Within DFT-LDA, a Mg atom occupying an Ag lattice site in AgTi2 (space group No. 139) (1 in 9) is found to have an electronic DOS in a window of about ±0.4 eV centered on the Fermi energy of 0.838 states/eV per atom.
TiZrSr2O6 (space group No. 225) was studied in LDA+U, where its G_Hill equals 106.8 GPa, its VRH Young's modulus equals 269.3 GPa, its ν_VRH equals 0.261, its isotropic aggregate VP equals 7.810 km/s, its polycrystalline shear wave velocity equals 4.444 km/s and its Debye temperature from elastic constants equals 632.0 K.
Within DFT (r2SCAN), an O atom occupying a P lattice site in B3P2N (space group No. 36) (1 in 16) is found to have a calculated largest gap near EF of 1.073 eV and a calculated energy separation between the highest filled and lowest empty states of 0.557 eV.
The (001) surface of Sc2GaN3 (space group I4/mmm) (13.2 Å film) was studied in DFT (PBEsol), where its surface energy γ equals 1.08 J m-2.
The (100) surface of TiZrO4 (space group No. 119) (5.9 Å film) was studied in DFT (PBEsol) (remark: doubtful: it includes the strain energy of another functional's geometry), where its surface energy γ equals 0.78 J m-2.
PbGePBr (space group Pmn21) was studied in DFT-LDA, where its electron band mass equals 0.33 m₀.
Within DFT (PBE), Li4ICl3 (space group Pm-3m) is found to have a frequency of the highest optical mode at Γ in the computed cell of 361.1 1/cm.
Within SevenNet-0 (machine-learned potential), Sn2SiGeO8 (space group C2) is found to have a K0 of 10 GPa.
Within DFT (PBEsol), a neutral missing Ir atom in IrNb3 (space group No. 223) (32-atom cell) is found to have an electronic DOS in a window of about ±0.4 eV centered on the Fermi energy of 0.863 states/eV per atom.
A sheet of GaTeCl (space group Pnnm) (3 layers) was studied in PBEsol+D3(BJ), where its electron affinity equals 4.09 eV.
LiGeSi (space group No. 160) was studied in PET-MAD-S 1.6 (machine-learned potential), where its volume equals 19.4 Å3/atom.
A neutral missing Te atom (site 4 of 6) in BiSb3Te6 (space group No. 8) (30-atom cell, from the pure elements) was studied in PBEsol+D3 (remark: doubtful: it includes the strain energy of another functional's geometry), where its ΔEf equals 1.79 eV.
The (001) surface of SnGeO4 (space group No. 14) (4.9 Å film) was studied in hybrid DFT (HSE06), where its calculated lowest direct bandgap equals 2.548 eV.
Within MS2, a sheet of CuGaO2 is found to have an electronic DOS in a window of about ±0.4 eV centered on the Fermi energy of 0.303 states/eV per atom.
Within RPBE, the (110) surface of white tin (Sn) (6.2 Å film) is found to have a vacuum work function of 3.96 eV. Measurements on Sn (I41/amd) find a work function of 4.4 eV (W0 in W = W0 + alpha T, extrapolated to 0 K, thermionic emission).
A neutral missing Ti atom (site 2 of 3) in Ti3SrBa2O9 (space group No. 99) (30-atom cell, from the pure elements) was studied in MACE-MPA-0 (machine-learned potential), where its ΔEf equals 13.71 eV.